bare MgO(100) surface, reaction MgCl2(CH3CN)* + CH3CN(g) → MgCl2(CH3CN)2* at a top Mg atom (originally bonded to 5 O), 1.41 nm² cell | r2SCAN+rVV10 (remark: not checked against measurements; a state may be metastable) | reaction energy of the ligand's uptake: -0.70 eV